Q: What does ωB97X-D3(BJ) give for the prereaction complex for gas-phase formation of Ru(OH)<sub>3</sub>F<sub>2</sub> and HF from Ru(OH)<sub>2</sub>F<sub>3</sub> and H<sub>2</sub>O by protonolysis (2S+1 = 2)?
A: The r(H–F) for the bond made in the reaction is 1.80 Å and the H-F MBO (bond formed on reaction) is 0.06.

Q: What does ωB97X-D3(BJ) give for the activated complex in the gas-phase protolytic reaction IrF6 + (CH3)2NNH2 → Ir(CH3N(CH3)NH)F5 + HF (on the doublet surface)?
A: The d(H–F) of the forming bond is 1.31 Å and the Mayer bond order of the developing hydrogen–fluorine bond is 0.33.

Task: estimate the ωB97X-D3(BJ) result for the product complex for the gas-phase protonolysis reaction PtF<sub>6</sub> + PH<sub>3</sub> → Pt(PH<sub>2</sub>)F<sub>5</sub> + HF (triplet electronic state).
Answer: r(H–F) for the bond made in the reaction 0.96 Å and H-F MBO (bond formed on reaction) 0.87

Q: What does ωB97X-D3(BJ) give for the product complex for the gas-phase protonolysis reaction Pt(OH)F<sub>5</sub> + H<sub>2</sub>O → Pt(OH)<sub>2</sub>F<sub>4</sub> + HF (triplet electronic state)?
A: The r(H–F) for the bond made in the reaction is 0.97 Å and the H-F MBO (bond formed on reaction) is 0.83.

Q: What does ωB97X-D3(BJ) give for the gas-phase protolysis RhCl3F3 + HCl → RhCl4F2 + HF?
A: The length of the new hydrogen–fluorine bond in the second reaction product is 0.93 Å and the Mayer bond order between the newly bonded H and F atoms in the second product is 0.97.

Q: What does ωB97X-D3(BJ) give for the prereaction complex for gas-phase formation of Mo(HCOO)F<sub>4</sub> and HF from MoF<sub>5</sub> and HCOOH by protonolysis (2S+1 = 2)?
A: The r(H–F) for the bond made in the reaction is 1.57 Å and the H-F MBO (bond formed on reaction) is 0.13.

Task: estimate the ωB97X-D3(BJ) result for the prereaction complex for gas-phase formation of Zr(OOH)F<sub>3</sub> and HF from ZrF<sub>4</sub> and H<sub>2</sub>O<sub>2</sub> by protonolysis (singlet state).
Answer: r(H–F) for the bond made in the reaction 1.89 Å and H-F MBO (bond formed on reaction) 0.04